Relaxed structures from a DFT study of O at the coincidence interface of Rh(111) with N-terminated WC-type TaN(0001)

They can include metastable forms and reference structures, such as a clean host or a free molecule. Learned potentials proposed many of the starting structures, and made any amorphous part.

A periodic cell (N52ORh96Ta39), relaxed in r2SCAN with the first 42 atoms held:
188
Lattice="10.7495 0 0 -5.3747 9.3093 0 -5.3747 3.1031 22.7178" pbc="T T T"
Ta 5.364 3.093 19.242
Ta -2.479 3.802 19.221
Ta 3.282 5.258 19.212
Ta -4.564 5.951 19.209
Ta -1.654 6.655 19.212
Ta 1.223 7.398 19.221
Ta -6.622 8.13 19.209
Ta -3.706 8.823 19.209
Ta -0.821 9.541 19.242
Ta -8.687 10.27 19.242
Ta -5.771 10.991 19.212
Ta -2.888 11.704 19.221
Ta 0.41 4.532 19.253
N -2.947 5.473 20.343
N 2.905 6.968 20.343
N -4.964 7.635 20.312
N -4.101 10.463 20.343
N -0.821 3.292 20.441
N 2.099 4.085 20.441
N -5.826 4.811 20.35
N -0.047 6.218 20.441
N -2.087 8.3 20.35
N 0.832 9.041 20.45
N -6.979 9.793 20.35
N -1.27 11.221 20.45
N -9.081 11.952 20.45
Rh 0.444 7.637 22.11
Rh -7.671 12.317 22.11
Rh -2.291 12.259 22.11
Rh 1.814 5.198 22.228
Rh -6.22 5.251 22.236
Rh -3.533 5.37 22.234
Rh -0.868 5.414 22.228
Rh -7.641 7.527 22.234
Rh -2.272 7.739 22.236
Rh -9.038 9.901 22.182
Rh -6.401 9.914 22.236
Rh -3.719 10.006 22.234
Rh -0.965 10.03 22.182
Rh -10.265 12.283 22.182
Rh -5.089 12.293 22.228
Rh -4.964 7.635 22.28
Rh 5.751 6.082 1.646
Rh -3.621 8.413 1.644
Rh 4.42 8.439 1.639
Rh 0.43 1.439 1.674
Rh 5.771 1.44 1.681
Rh 8.478 1.427 1.673
Rh 3.104 1.456 1.661
Rh 7.115 3.741 1.664
Rh -0.935 3.752 1.691
Rh 1.743 3.782 1.69
Rh 4.427 3.791 1.676
Rh -2.315 6.064 1.68
Rh 0.374 6.089 1.692
Rh 3.063 6.122 1.678
Rh -0.974 8.41 1.671
Rh 1.714 8.431 1.661
Rh -0.958 0.661 3.833
Rh 1.719 0.666 3.84
Rh 4.406 0.68 3.839
Rh 7.103 0.673 3.841
Rh 5.761 2.999 3.847
Rh 4.422 5.325 3.848
Rh -4.995 7.653 3.834
Rh -2.316 7.661 3.842
Rh 0.379 7.661 3.844
Rh 3.08 7.655 3.843
Rh -2.311 2.994 3.857
Rh 0.382 2.993 3.869
Rh 3.074 2.996 3.859
Rh -3.659 5.329 3.855
Rh -0.973 5.329 3.865
Rh 1.733 5.329 3.862
Rh -0.971 2.226 6.036
Rh 1.716 2.225 6.04
Rh -2.323 4.548 6.033
Rh 0.37 4.55 6.028
Rh 3.054 4.552 6.035
Rh -3.668 6.876 6.035
Rh -0.975 6.885 6.026
Rh 1.708 6.882 6.015
Rh 4.396 6.885 6.031
Rh -4.998 9.208 6.028
Rh -2.322 9.217 6.028
Rh 0.371 9.232 6.014
Rh 3.071 9.228 6.024
Rh 4.393 2.234 6.055
Rh 7.091 2.236 6.058
Rh 5.736 4.554 6.053
Rh 1.803 8.404 8.132
Rh 0.319 1.438 8.222
Rh 5.722 1.556 8.18
Rh 1.676 3.74 8.22
Rh -1.023 3.783 8.197
Rh 7.072 3.816 8.248
Rh -2.34 6.139 8.198
Rh 0.387 6.099 8.198
Rh 3.075 6.063 8.212
Rh 5.735 6.115 8.231
Rh -3.669 8.444 8.219
Rh 4.401 8.423 8.222
Rh -1.012 8.473 8.17
Rh 3.012 1.472 8.255
Rh 8.395 1.464 8.264
Rh 4.379 3.773 8.258
O 0.455 8.782 9.535
Rh 1.71 5.222 10.337
Rh -1.013 5.352 10.267
Rh 0.2 3.007 10.403
Rh 4.41 5.285 10.432
Rh 3.058 7.562 10.431
Rh -5.022 7.671 10.382
Rh -2.291 7.742 10.422
Rh -6.432 9.951 10.418
Rh -3.765 10.012 10.415
Rh -2.378 3.091 10.502
Rh 5.748 3.062 10.451
Rh -3.63 5.429 10.451
Rh -1.072 10.13 10.529
Rh 2.901 2.997 10.553
Rh 1.694 10.037 10.611
Rh 0.406 7.384 10.888
N 4.137 1.883 12.225
N 7.07 2.618 12.174
N -0.752 3.285 12.248
N 2.127 4.063 12.226
N 4.959 4.797 12.283
N -2.901 5.485 12.308
N 2.936 6.958 12.334
N -4.949 7.628 12.348
N -2.097 8.278 12.323
N 0.865 9.054 12.286
N -6.944 9.765 12.319
N -4.085 10.44 12.325
N 0.024 6.161 12.366
Ta 2.512 2.381 13.441
Ta 5.396 3.079 13.411
Ta -2.446 3.79 13.422
Ta 3.311 5.238 13.442
Ta -4.539 5.929 13.439
Ta -0.807 9.518 13.443
Ta 2.091 10.261 13.438
Ta -5.75 10.982 13.448
Ta 0.442 4.498 13.453
Ta -1.625 6.641 13.485
Ta 1.252 7.381 13.497
Ta -6.602 8.11 13.465
Ta -3.688 8.813 13.459
N -3.705 2.607 14.902
N -0.807 3.325 14.931
N 2.084 4.048 14.928
N 4.974 4.749 14.923
N -2.88 5.456 14.934
N -4.951 7.622 14.944
N -2.046 8.341 14.943
N 0.836 9.064 14.942
N -7.025 9.785 14.938
N -4.104 10.499 14.941
N -1.218 11.206 14.911
N 0.009 6.183 14.97
N 2.895 6.916 14.951
Ta 2.497 2.379 16.334
Ta 5.385 3.09 16.328
Ta -2.471 3.802 16.329
Ta 0.424 4.522 16.348
Ta 3.315 5.24 16.333
Ta -4.54 5.948 16.328
Ta -1.645 6.665 16.345
Ta -6.608 8.11 16.336
Ta -3.706 8.822 16.334
Ta -0.816 9.54 16.342
Ta 2.074 10.257 16.34
Ta -5.773 10.972 16.335
Ta 1.245 7.391 16.356
N -0.815 3.331 17.745
N 2.071 4.058 17.746
N 4.962 4.757 17.729
N -2.894 5.459 17.725
N 2.888 6.924 17.73
N -4.955 7.628 17.717
N -2.054 8.345 17.736
N -7.026 9.789 17.733
N -4.11 10.502 17.725
N -3.717 2.613 17.753
N -0.001 6.187 17.753
N 0.825 9.069 17.76
N -1.228 11.217 17.755

A periodic cell (N52ORh95Ta39), relaxed in r2SCAN with the first 42 atoms held:
187
Lattice="10.7495 0 0 -5.3747 9.3093 0 -5.3747 3.1031 22.7178" pbc="T T T"
Ta 5.364 3.093 19.242
Ta -2.479 3.802 19.221
Ta 3.282 5.258 19.212
Ta -4.564 5.951 19.209
Ta -1.654 6.655 19.212
Ta 1.223 7.398 19.221
Ta -6.622 8.13 19.209
Ta -3.706 8.823 19.209
Ta -0.821 9.541 19.242
Ta -8.687 10.27 19.242
Ta -5.771 10.991 19.212
Ta -2.888 11.704 19.221
Ta 0.41 4.532 19.253
N -2.947 5.473 20.343
N 2.905 6.968 20.343
N -4.964 7.635 20.312
N -4.101 10.463 20.343
N -0.821 3.292 20.441
N 2.099 4.085 20.441
N -5.826 4.811 20.35
N -0.047 6.218 20.441
N -2.087 8.3 20.35
N 0.832 9.041 20.45
N -6.979 9.793 20.35
N -1.27 11.221 20.45
N -9.081 11.952 20.45
Rh 0.444 7.637 22.11
Rh -7.671 12.317 22.11
Rh -2.291 12.259 22.11
Rh 1.814 5.198 22.228
Rh -6.22 5.251 22.236
Rh -3.533 5.37 22.234
Rh -0.868 5.414 22.228
Rh -7.641 7.527 22.234
Rh -2.272 7.739 22.236
Rh -9.038 9.901 22.182
Rh -6.401 9.914 22.236
Rh -3.719 10.006 22.234
Rh -0.965 10.03 22.182
Rh -10.265 12.283 22.182
Rh -5.089 12.293 22.228
Rh -4.964 7.635 22.28
Rh 0.446 1.423 1.685
Rh 3.121 1.443 1.672
Rh 5.786 1.426 1.691
Rh 8.493 1.411 1.684
Rh -0.916 3.737 1.71
Rh 7.127 3.722 1.675
Rh 1.761 3.773 1.701
Rh 4.444 3.779 1.681
Rh -2.295 6.056 1.697
Rh 0.395 6.077 1.704
Rh 3.082 6.112 1.691
Rh 5.77 6.071 1.655
Rh -3.601 8.401 1.651
Rh -0.95 8.398 1.682
Rh 1.732 8.419 1.675
Rh 4.44 8.426 1.656
Rh -0.937 0.643 3.857
Rh 1.764 0.645 3.859
Rh 7.124 0.647 3.868
Rh 4.446 0.655 3.864
Rh -2.285 2.972 3.876
Rh 0.413 2.972 3.877
Rh 3.109 2.972 3.874
Rh 5.788 2.974 3.868
Rh -3.626 5.303 3.869
Rh -0.935 5.306 3.882
Rh 1.764 5.309 3.887
Rh 4.45 5.301 3.865
Rh -4.96 7.628 3.851
Rh -2.276 7.631 3.854
Rh 0.414 7.639 3.878
Rh 3.105 7.635 3.874
Rh -0.943 2.207 6.049
Rh 1.768 2.209 6.043
Rh -4.949 9.191 6.026
Rh -2.253 9.18 6.037
Rh 4.422 2.18 6.107
Rh 7.113 2.198 6.089
Rh -2.291 4.513 6.067
Rh 0.407 4.525 6.059
Rh 3.102 4.509 6.074
Rh 5.772 4.508 6.066
Rh -3.621 6.843 6.05
Rh -0.932 6.851 6.061
Rh 1.755 6.865 6.071
Rh 4.44 6.861 6.053
Rh 0.405 9.194 6.098
Rh 3.1 9.196 6.074
Rh 0.337 1.484 8.2
Rh 3.138 6.043 8.248
Rh -2.254 6.097 8.239
Rh 5.797 6.063 8.226
Rh -3.584 8.337 8.185
Rh 4.434 8.398 8.239
Rh 5.725 1.413 8.267
Rh 8.438 1.44 8.28
Rh 1.752 3.745 8.252
Rh 4.403 3.667 8.283
Rh -0.969 3.779 8.251
Rh 7.108 3.755 8.275
Rh 0.462 6.092 8.255
Rh -0.877 8.406 8.276
Rh 1.78 8.411 8.283
O -3.193 10.199 8.582
Rh 0.31 3.005 10.399
Rh 1.852 5.197 10.425
Rh 4.529 5.257 10.408
Rh -3.55 5.388 10.424
Rh -0.849 5.416 10.407
Rh -4.949 7.636 10.383
Rh 3.158 7.552 10.431
Rh -2.222 7.701 10.422
Rh -6.369 9.939 10.432
Rh 5.832 2.968 10.46
Rh 1.746 9.924 10.486
Rh -3.645 10.023 10.501
Rh -0.944 9.994 10.451
Rh 3.102 2.939 10.577
Rh -2.28 3.076 10.56
Rh 0.524 7.607 10.569
N 4.107 1.922 12.192
N 7.041 2.629 12.194
N -0.83 3.276 12.224
N 2.104 4.089 12.226
N -0.054 6.228 12.221
N 0.842 9.043 12.204
N 4.931 4.822 12.303
N -2.95 5.484 12.313
N 2.911 6.964 12.314
N -4.966 7.634 12.345
N -2.091 8.309 12.299
N -6.97 9.775 12.303
N -4.115 10.462 12.345
Ta 2.487 2.402 13.444
Ta 5.365 3.098 13.409
Ta -2.481 3.801 13.432
Ta 0.405 4.53 13.394
Ta 3.281 5.259 13.447
Ta -1.654 6.656 13.443
Ta 1.22 7.397 13.434
Ta -3.702 8.827 13.441
Ta -0.818 9.546 13.405
Ta 2.066 10.271 13.413
Ta -4.567 5.949 13.451
Ta -6.625 8.129 13.453
Ta -5.777 10.995 13.456
N -3.725 2.615 14.903
N -0.823 3.34 14.919
N 2.058 4.063 14.917
N 4.952 4.763 14.928
N -2.899 5.466 14.932
N -0.011 6.194 14.914
N 2.871 6.931 14.935
N -4.964 7.637 14.941
N -2.06 8.354 14.924
N 0.815 9.073 14.903
N -7.039 9.794 14.93
N -4.12 10.513 14.942
N -1.235 11.221 14.902
Ta 2.483 2.389 16.331
Ta 5.371 3.098 16.327
Ta -2.484 3.81 16.328
Ta 0.409 4.533 16.328
Ta 3.296 5.252 16.329
Ta -4.554 5.958 16.328
Ta -1.657 6.674 16.327
Ta 1.23 7.399 16.328
Ta -6.624 8.119 16.33
Ta -3.717 8.831 16.329
Ta -0.828 9.547 16.326
Ta 2.06 10.263 16.328
Ta -5.786 10.982 16.332
N -0.82 3.339 17.742
N 2.059 4.064 17.742
N 4.951 4.763 17.729
N -2.9 5.467 17.722
N -0.009 6.194 17.741
N 2.874 6.932 17.723
N -4.964 7.636 17.716
N -2.06 8.349 17.728
N -7.036 9.793 17.73
N -4.118 10.508 17.724
N -3.725 2.615 17.751
N 0.816 9.071 17.751
N -1.236 11.219 17.751

A periodic cell (N52ORh95Ta39), relaxed in r2SCAN with the first 42 atoms held:
187
Lattice="10.7495 0 0 -5.3747 9.3093 0 -5.3747 3.1031 22.7178" pbc="T T T"
Ta 5.364 3.093 19.242
Ta -2.479 3.802 19.221
Ta 3.282 5.258 19.212
Ta -4.564 5.951 19.209
Ta -1.654 6.655 19.212
Ta 1.223 7.398 19.221
Ta -6.622 8.13 19.209
Ta -3.706 8.823 19.209
Ta -0.821 9.541 19.242
Ta -8.687 10.27 19.242
Ta -5.771 10.991 19.212
Ta -2.888 11.704 19.221
Ta 0.41 4.532 19.253
N -2.947 5.473 20.343
N 2.905 6.968 20.343
N -4.964 7.635 20.312
N -4.101 10.463 20.343
N -0.821 3.292 20.441
N 2.099 4.085 20.441
N -5.826 4.811 20.35
N -0.047 6.218 20.441
N -2.087 8.3 20.35
N 0.832 9.041 20.45
N -6.979 9.793 20.35
N -1.27 11.221 20.45
N -9.081 11.952 20.45
Rh 0.444 7.637 22.11
Rh -7.671 12.317 22.11
Rh -2.291 12.259 22.11
Rh 1.814 5.198 22.228
Rh -6.22 5.251 22.236
Rh -3.533 5.37 22.234
Rh -0.868 5.414 22.228
Rh -7.641 7.527 22.234
Rh -2.272 7.739 22.236
Rh -9.038 9.901 22.182
Rh -6.401 9.914 22.236
Rh -3.719 10.006 22.234
Rh -0.965 10.03 22.182
Rh -10.265 12.283 22.182
Rh -5.089 12.293 22.228
Rh -4.964 7.635 22.28
Rh 8.483 1.44 1.685
Rh 0.435 1.451 1.688
Rh 3.109 1.468 1.674
Rh 5.775 1.452 1.691
Rh -0.931 3.767 1.702
Rh 1.752 3.797 1.7
Rh 4.435 3.805 1.681
Rh 7.12 3.755 1.672
Rh -2.311 6.081 1.687
Rh 0.381 6.102 1.698
Rh 3.07 6.137 1.685
Rh 5.762 6.1 1.653
Rh -3.616 8.424 1.655
Rh -0.969 8.423 1.683
Rh 1.72 8.444 1.671
Rh 4.429 8.452 1.656
Rh -0.958 0.693 3.862
Rh 1.737 0.684 3.853
Rh 4.426 0.702 3.863
Rh 7.106 0.694 3.865
Rh -2.302 3.018 3.873
Rh 0.393 3.013 3.877
Rh 3.091 3.018 3.866
Rh 5.772 3.02 3.862
Rh -3.646 5.352 3.872
Rh -0.963 5.352 3.871
Rh 1.74 5.357 3.872
Rh 4.433 5.351 3.856
Rh -4.989 7.679 3.867
Rh -2.293 7.686 3.873
Rh 0.393 7.686 3.869
Rh 3.081 7.683 3.863
Rh 0.37 4.6 6.035
Rh 3.077 4.599 6.039
Rh -3.655 6.924 6.049
Rh -0.966 6.921 6.048
Rh 4.412 6.931 6.045
Rh -4.983 9.263 6.048
Rh -0.961 2.274 6.071
Rh 1.74 2.267 6.051
Rh 4.414 2.268 6.09
Rh 7.097 2.267 6.086
Rh -2.318 4.592 6.063
Rh 5.75 4.592 6.069
Rh 1.721 6.925 6.066
Rh -2.297 9.252 6.065
Rh 0.387 9.254 6.081
Rh 3.068 9.259 6.068
Rh 1.709 3.866 8.117
Rh 0.344 1.513 8.243
Rh 3.093 6.149 8.245
Rh -2.307 6.207 8.236
Rh 0.375 6.202 8.247
Rh 5.755 6.164 8.243
Rh -3.661 8.507 8.231
Rh 4.407 8.486 8.24
Rh 3.047 1.509 8.284
Rh 5.75 1.507 8.259
Rh 8.424 1.52 8.276
Rh 4.405 3.817 8.285
Rh 7.078 3.849 8.265
Rh -1.023 3.882 8.258
Rh -0.937 8.518 8.27
Rh 1.752 8.477 8.275
O 1.65 4.318 9.986
Rh -3.599 5.463 10.439
Rh -0.944 5.561 10.429
Rh 3.097 7.606 10.414
Rh -4.994 7.724 10.382
Rh -2.304 7.81 10.394
Rh -6.393 10.033 10.439
Rh -3.738 10.074 10.412
Rh -2.406 3.11 10.528
Rh 0.158 3.132 10.506
Rh 5.753 3.057 10.459
Rh 4.489 5.346 10.454
Rh 0.473 7.723 10.494
Rh 1.714 10.002 10.478
Rh -1.002 10.092 10.484
Rh 2.956 3.085 10.71
N 4.144 1.892 12.215
N 7.064 2.599 12.185
N -0.013 6.146 12.202
N 0.835 9.015 12.185
N -0.79 3.245 12.265
N 4.963 4.784 12.295
N -2.918 5.452 12.304
N 2.921 6.897 12.268
N -4.95 7.613 12.343
N -2.093 8.272 12.306
N -6.971 9.748 12.305
N -4.088 10.415 12.34
N 2.173 3.956 12.357
Ta 5.398 3.064 13.422
Ta -2.462 3.766 13.434
Ta 0.441 4.496 13.402
Ta 3.311 5.223 13.444
Ta -1.623 6.615 13.428
Ta 1.239 7.357 13.399
Ta -6.624 8.084 13.437
Ta -0.806 9.505 13.408
Ta 2.073 10.233 13.413
Ta 2.508 2.33 13.483
Ta -4.542 5.916 13.45
Ta -3.694 8.778 13.461
Ta -5.766 10.946 13.459
N -3.711 2.589 14.905
N -0.811 3.308 14.923
N 4.972 4.738 14.928
N -2.882 5.441 14.929
N 0.009 6.167 14.906
N 2.886 6.902 14.922
N -4.956 7.606 14.94
N -2.047 8.321 14.927
N 0.827 9.043 14.897
N -7.033 9.764 14.929
N -1.215 11.189 14.918
N 2.073 4.033 14.95
N -4.115 10.477 14.952
Ta 2.492 2.367 16.346
Ta 5.383 3.077 16.331
Ta -2.473 3.79 16.33
Ta 0.419 4.512 16.333
Ta 3.308 5.231 16.331
Ta -4.543 5.938 16.329
Ta -1.645 6.652 16.324
Ta 1.24 7.379 16.318
Ta -6.616 8.097 16.325
Ta -3.709 8.806 16.333
Ta -0.817 9.523 16.328
Ta 2.069 10.241 16.327
Ta -5.779 10.959 16.335
N -0.815 3.326 17.744
N 2.065 4.054 17.746
N 4.958 4.751 17.73
N -2.892 5.455 17.722
N -0.002 6.184 17.74
N 2.879 6.92 17.72
N -4.96 7.621 17.716
N -2.053 8.334 17.729
N 0.823 9.056 17.749
N -7.031 9.779 17.729
N -4.114 10.491 17.728
N -3.718 2.602 17.752
N -1.228 11.206 17.755

A periodic cell (N52ORh95Ta39), relaxed in r2SCAN with the first 42 atoms held:
187
Lattice="10.7495 0 0 -5.3747 9.3093 0 -5.3747 3.1031 22.7178" pbc="T T T"
Ta 5.364 3.093 19.242
Ta -2.479 3.802 19.221
Ta 3.282 5.258 19.212
Ta -4.564 5.951 19.209
Ta -1.654 6.655 19.212
Ta 1.223 7.398 19.221
Ta -6.622 8.13 19.209
Ta -3.706 8.823 19.209
Ta -0.821 9.541 19.242
Ta -8.687 10.27 19.242
Ta -5.771 10.991 19.212
Ta -2.888 11.704 19.221
Ta 0.41 4.532 19.253
N -2.947 5.473 20.343
N 2.905 6.968 20.343
N -4.964 7.635 20.312
N -4.101 10.463 20.343
N -0.821 3.292 20.441
N 2.099 4.085 20.441
N -5.826 4.811 20.35
N -0.047 6.218 20.441
N -2.087 8.3 20.35
N 0.832 9.041 20.45
N -6.979 9.793 20.35
N -1.27 11.221 20.45
N -9.081 11.952 20.45
Rh 0.444 7.637 22.11
Rh -7.671 12.317 22.11
Rh -2.291 12.259 22.11
Rh 1.814 5.198 22.228
Rh -6.22 5.251 22.236
Rh -3.533 5.37 22.234
Rh -0.868 5.414 22.228
Rh -7.641 7.527 22.234
Rh -2.272 7.739 22.236
Rh -9.038 9.901 22.182
Rh -6.401 9.914 22.236
Rh -3.719 10.006 22.234
Rh -0.965 10.03 22.182
Rh -10.265 12.283 22.182
Rh -5.089 12.293 22.228
Rh -4.964 7.635 22.28
Rh 0.439 1.447 1.689
Rh 5.78 1.446 1.693
Rh 8.487 1.433 1.685
Rh 3.115 1.464 1.675
Rh 7.125 3.749 1.673
Rh -0.927 3.762 1.705
Rh 1.756 3.791 1.704
Rh 4.438 3.799 1.684
Rh -2.304 6.075 1.688
Rh 0.387 6.096 1.704
Rh 3.075 6.13 1.692
Rh 5.762 6.09 1.658
Rh -3.609 8.42 1.657
Rh -0.959 8.417 1.687
Rh 1.726 8.437 1.676
Rh 4.432 8.446 1.658
Rh -0.951 0.677 3.863
Rh 1.742 0.672 3.854
Rh 4.434 0.692 3.868
Rh 7.116 0.683 3.867
Rh -2.295 3.007 3.875
Rh 0.399 3.004 3.884
Rh 3.093 3.007 3.877
Rh 5.779 3.011 3.866
Rh -3.635 5.342 3.872
Rh -0.951 5.342 3.885
Rh 1.748 5.344 3.883
Rh 4.439 5.341 3.87
Rh -4.974 7.668 3.856
Rh -2.283 7.674 3.875
Rh 0.406 7.674 3.879
Rh 3.092 7.667 3.877
Rh -3.644 6.908 6.046
Rh -4.982 9.236 6.048
Rh -0.956 2.253 6.065
Rh 1.744 2.251 6.064
Rh 4.428 2.252 6.086
Rh 7.108 2.253 6.086
Rh -2.303 4.574 6.07
Rh 0.391 4.575 6.059
Rh 3.081 4.575 6.053
Rh 5.761 4.577 6.071
Rh -0.948 6.905 6.056
Rh 1.736 6.907 6.086
Rh 4.407 6.902 6.077
Rh -2.289 9.236 6.061
Rh 0.399 9.238 6.086
Rh 3.076 9.238 6.076
Rh 0.343 1.489 8.238
Rh 1.661 3.77 8.221
Rh 5.794 6.149 8.23
Rh -2.281 6.193 8.241
Rh 4.411 8.45 8.24
Rh -3.644 8.489 8.227
Rh 3.062 1.481 8.259
Rh 5.758 1.491 8.268
Rh 8.423 1.501 8.273
Rh 4.442 3.78 8.278
Rh 7.098 3.833 8.274
Rh -1.014 3.858 8.281
Rh 3.102 6.08 8.331
Rh 0.371 6.187 8.254
Rh -0.927 8.506 8.276
Rh 1.753 8.47 8.289
O 2.104 4.949 9.756
Rh 4.577 5.352 10.448
Rh -3.567 5.461 10.438
Rh -0.896 5.52 10.437
Rh -4.958 7.715 10.377
Rh -2.276 7.817 10.405
Rh -6.387 10.006 10.427
Rh -3.721 10.09 10.407
Rh 0.213 3.048 10.473
Rh 5.799 3.047 10.487
Rh -2.347 3.126 10.531
Rh 0.472 7.731 10.512
Rh 3.134 7.666 10.452
Rh 1.713 10.01 10.483
Rh -1.032 10.161 10.508
Rh 2.897 3.231 10.555
N 4.145 1.877 12.238
N 7.051 2.605 12.188
N -0.801 3.258 12.235
N -0.02 6.17 12.197
N 0.83 9.025 12.191
N 2.132 3.976 12.286
N 4.953 4.793 12.306
N -2.933 5.46 12.313
N 2.916 6.906 12.274
N -4.951 7.619 12.346
N -2.095 8.29 12.311
N -6.974 9.766 12.303
N -4.079 10.428 12.331
Ta 5.388 3.073 13.423
Ta -2.467 3.773 13.432
Ta 0.43 4.503 13.385
Ta 3.292 5.224 13.429
Ta -1.632 6.623 13.426
Ta 1.237 7.367 13.402
Ta -6.628 8.096 13.435
Ta -0.809 9.511 13.413
Ta 2.071 10.241 13.414
Ta 2.502 2.361 13.452
Ta -4.552 5.923 13.457
Ta -3.707 8.791 13.463
Ta -5.763 10.96 13.451
N -3.715 2.596 14.904
N -0.816 3.318 14.915
N 2.068 4.04 14.93
N 4.965 4.743 14.928
N -2.887 5.447 14.93
N 0.002 6.174 14.904
N 2.88 6.907 14.921
N -4.963 7.615 14.941
N -2.054 8.328 14.927
N 0.825 9.05 14.9
N -7.034 9.772 14.927
N -4.12 10.485 14.943
N -1.221 11.199 14.916
Ta 2.489 2.373 16.336
Ta 5.379 3.083 16.331
Ta -2.476 3.795 16.328
Ta 0.416 4.517 16.326
Ta 3.304 5.236 16.326
Ta -4.548 5.943 16.33
Ta -1.649 6.657 16.323
Ta 1.236 7.383 16.319
Ta -6.62 8.102 16.325
Ta -3.713 8.813 16.331
Ta -0.821 9.53 16.328
Ta 2.067 10.246 16.327
Ta -5.782 10.965 16.331
N -0.816 3.33 17.741
N 2.063 4.056 17.742
N 4.954 4.755 17.73
N -2.895 5.458 17.722
N -0.004 6.186 17.738
N 2.877 6.922 17.72
N -4.963 7.625 17.716
N -2.055 8.338 17.729
N 0.821 9.06 17.749
N -7.032 9.782 17.728
N -4.115 10.497 17.725
N -3.719 2.606 17.752
N -1.232 11.209 17.753
